When tetragonal AgInS2(110)/cubic Rb2Se(110) is calculated with r2SCAN+rVV10, the interfacial work of separation is 0.788 J/m^2, the shortest interatomic distance across the interface is 2.57 Å and the interfacial dipole is 2.32 eV.

When R-3c RhF3(01-12) on I-42d CuBS2(101) is calculated with r2SCAN+rVV10, the interfacial work of separation is 1.36 J/m^2, the shortest interatomic distance across the interface is 1.92 Å and the interfacial dipole is 2.78 eV.

When the ZrO2(101) (tetragonal zirconia type)/Ni(001) interface is calculated with r2SCAN+rVV10 (remark: this method failed a lab check: a work of adhesion's change between two substrates), the interfacial work of separation is 1.68 J/m^2, the min(W_sep, 2γ_metal) is 1.68 J/m^2 and the wetting angle θ is 115 °. Experimentally, Ni on ZrO2 has a work of adhesion of 0.9 J/m² (liquid metal).

When tetragonal CuAlS2(101)/rhombohedral B6As(01-12) is calculated with r2SCAN+rVV10, the interfacial work of separation is 1.68 J/m^2, the shortest interatomic distance across the interface is 1.84 Å and the interfacial dipole is 0.351 eV.

We ran r2SCAN+rVV10 on I4/mmm In(110) on I4/m Ta4N5(100), fit 4 and found that its interfacial work of separation is 1.55 J/m^2, its shortest interatomic distance across the interface is 2.45 Å and its CPD is 0.604 eV.

We ran r2SCAN+rVV10 on orthorhombic Cu2CdSiSe4(110)/tetragonal HfO2(101) and found that its interfacial work of separation is 0.460 J/m^2, its shortest interatomic distance across the interface is 2.26 Å and its interfacial dipole is 0.0923 eV.

We ran r2SCAN+rVV10 on hexagonal ThIr5(10-10)/orthorhombic Cr3C2(001) and found that its interfacial work of separation is 4.82 J/m^2, its shortest interatomic distance across the interface is 2.22 Å and its CPD is 0.794 eV.

We ran r2SCAN+rVV10 on monoclinic Y2MoO6(100)/tetragonal Sr4P2O(001) and found that its interfacial work of separation is 0.935 J/m^2, its shortest interatomic distance across the interface is 2.34 Å and its interfacial dipole is 0.930 eV.

When cubic Co2MnGe(100)/cubic Cu(100) is calculated with r2SCAN+rVV10, the interfacial work of separation is 3.60 J/m^2, the shortest interatomic distance across the interface is 2.43 Å and the CPD is -0.320 eV.

We ran r2SCAN+rVV10 on P63/mmc AgCoO2(10-10) on I41/amd Mg2NF(001) and found that its interfacial work of separation is 0.886 J/m^2, its shortest interatomic distance across the interface is 1.96 Å and its interfacial dipole is 0.870 eV.

When P63/mmc Li3As(0001) on Fd-3m Si(110), fit 2 is calculated with r2SCAN+rVV10, the interfacial work of separation is 0.979 J/m^2, the shortest interatomic distance across the interface is 2.47 Å and the interfacial dipole is -2.43 eV.

We ran r2SCAN+rVV10 on cubic CdTe(110)/cubic BeSe(110) and found that its interfacial work of separation is 0.152 J/m^2, its shortest interatomic distance across the interface is 2.64 Å and its interfacial dipole is -0.343 eV.

We ran r2SCAN+rVV10 on orthorhombic TlI(001)/orthorhombic La3TaO7(001) and found that its interfacial work of separation is 0.665 J/m^2, its shortest interatomic distance across the interface is 2.50 Å and its interfacial dipole is 1.74 eV.

When rhombohedral GeTe(11-20)/trigonal SiO2(01-11), lattice match 3 is calculated with r2SCAN+rVV10, the interfacial work of separation is 0.167 J/m^2, the shortest interatomic distance across the interface is 1.84 Å and the interfacial dipole is -0.0432 eV.

When orthorhombic Cr3C2(001)/tetragonal Gd2BiO2(001) is calculated with r2SCAN+rVV10, the interfacial work of separation is 2.73 J/m^2, the shortest interatomic distance across the interface is 2.95 Å and the CPD is 0.787 eV.

When P21/m PbTi3O7(001) on F-43m BP(111)A, fit 2 is calculated with r2SCAN+rVV10, the interfacial work of separation is 1.65 J/m^2, the shortest interatomic distance across the interface is 1.40 Å and the interfacial dipole is -0.487 eV.

We ran r2SCAN+rVV10 on orthorhombic Cu2GeTe3(101)/orthorhombic FeAl6(001) and found that its interfacial work of separation is 1.85 J/m^2, its shortest interatomic distance across the interface is 2.28 Å and its CPD is 0.393 eV.

When trigonal CaMg2Bi2(0001)/cubic InP(111)B, lattice match 2 is calculated with r2SCAN+rVV10, the interfacial work of separation is 1.19 J/m^2, the shortest interatomic distance across the interface is 2.52 Å and the interfacial dipole is -0.935 eV.

When cubic Al(111)/orthorhombic Cu3PSe4(010) is calculated with r2SCAN+rVV10 (remark: this method failed a lab check: work of separation), the interfacial work of separation is 1.02 J/m^2.

When orthorhombic BaCu2S2(001)/rhombohedral CaMgC2O6(10-14) is calculated with r2SCAN+rVV10, the interfacial work of separation is 0.690 J/m^2, the shortest interatomic distance across the interface is 2.03 Å and the interfacial dipole is 0.773 eV.

We ran r2SCAN+rVV10 on hexagonal Ti2InN(0001)/tetragonal Si3Ge(112) [diamond structure (110)] (remark: this method failed a lab check: work of separation) and found that its interfacial work of separation is 3.88 J/m^2.

When Fd-3m Pd13Te3(100) on Fm-3m Ag(100) is calculated with r2SCAN+rVV10, the interfacial work of separation is 2.33 J/m^2, the shortest interatomic distance across the interface is 2.62 Å and the CPD is 0.411 eV.

We ran r2SCAN+rVV10 on C2/m CuAl(001) on I-43d Y2C3(110), fit 2 and found that its interfacial work of separation is 2.39 J/m^2, its shortest interatomic distance across the interface is 1.93 Å and its CPD is 1.77 eV.

We ran r2SCAN+rVV10 on cubic TiNiSn(110)/cubic Ge(110) and found that its interfacial work of separation is 3.30 J/m^2, its shortest interatomic distance across the interface is 2.31 Å and its interfacial dipole is 0.0697 eV.

When cubic Al(111)/cubic ZrMo2(111), lattice match 3 is calculated with r2SCAN+rVV10, the interfacial work of separation is 4.10 J/m^2, the shortest interatomic distance across the interface is 2.69 Å and the CPD is -0.600 eV.

We ran r2SCAN+rVV10 on Fm-3m MnSe(100) on Cmc21 Rb2S3(010) and found that its interfacial work of separation is 0.518 J/m^2, its shortest interatomic distance across the interface is 2.65 Å and its interfacial dipole is 2.80 eV.

We ran r2SCAN+rVV10 on cubic CdS(100)/monoclinic NdB3O6(10-1) and found that its interfacial work of separation is 0.619 J/m^2, its shortest interatomic distance across the interface is 2.48 Å and its interfacial dipole is 0.733 eV.

When Pm-3m TbZn(110) on Pm-3m NdZn(110) is calculated with r2SCAN+rVV10, the interfacial work of separation is 2.32 J/m^2, the shortest interatomic distance across the interface is 3.08 Å and the CPD is 0.154 eV.

When P-4m2 Si3Ge(110) [diamond structure (100)] on Pnma MoO3(100) is calculated with r2SCAN+rVV10, the interfacial work of separation is 2.14 J/m^2, the shortest interatomic distance across the interface is 1.68 Å and the interfacial dipole is -2.08 eV.

When orthorhombic GdAlO3(001)/cubic ZnS(110) is calculated with r2SCAN+rVV10, the interfacial work of separation is 1.45 J/m^2, the shortest interatomic distance across the interface is 1.97 Å and the interfacial dipole is -1.18 eV.

When cubic TiC(100)/cubic LaP(100), lattice match 2 is calculated with r2SCAN+rVV10 (remark: this method failed a lab check: work of separation), the interfacial work of separation is 0.980 J/m^2.

We ran r2SCAN+rVV10 on CuPd(110) on Sc2Si2O7(111) (thortveitite structure) (remark: this method failed a lab check: a work of adhesion's change between two substrates) and found that its interfacial work of separation is 0.850 J/m^2, its min(W_sep, 2γ_metal) is 0.852 J/m^2 and its wetting angle θ is 124 °.